DFT results

| crystal | space group | method | remark | alloy formation enthalpy from the I-4 parent compounds MgZnSi2P4 and MgZnSi2Sb4 [meV atom⁻¹] |
|---|---|---|---|---|
| MgZnSi2Sb3P | P1 | rev-vdW-DF2 | doubtful: it includes the strain energy of another functional's geometry | 26.52 |